Task: estimate the r2SCAN+rVV10 result for α-cristobalite SiO2(101) with 4.9 single silanols per nm², after adsorbing 0.6 HCl per nm² (1.63 nm² cell).
Answer: mean QTAIM (Bader) atomic charge of added Cl bonded to 1 Si -0.79 e and average Cl–Si bond length of added Cl bonded to 1 Si 2.036 Å